Simulation summary

compound & symmetry & case & method & remark & result \\
\hline
MnGe2 & I4/mmm & - & r2SCAN & doubtful & volume 15.6 Å³/atom \\
As$_{2}$S$_{2}$Se & Immm & - & PET-OMat-S (machine-learned potential) & - & volume 22.5 Å³/atom \\
Fe2AsI & R3m & at 6 GPa & rev-vdW-DF2 & - & net moment 0.49 μB/atom \\
LaAgZn$_{2}$ & Fm$\bar{3}$m & - & HSE12 & - & volume 21.2 Å³/atom \\
Pt$_{2}$HfGe$_{2}$ & I4/mmm & - & MS2 & doubtful: it includes the strain energy of another functional's geometry & energy of formation -0.43 eV/atom \\
TiAgZn$_{6}$ & P4/mmm & - & PET-MAD-S 1.6 (machine-learned potential) & - & elastic constant C44 54.29 GPa; Poisson's ratio (Hill average) 0.318; longitudinal speed of sound in a polycrystal 4.346 km/s; transverse speed of sound in a polycrystal 2.246 km/s; elastic Debye temperature 305.0 K \\
Fe$_{4}$PtPd & F$\bar{4}$3m & ↑↑↓↓ spin order & WC & - & net moment 0.00 μB/atom \\
AsSeF & P6$_{3}$mc & - & HSE06 & - & energy of formation -0.86 eV/atom \\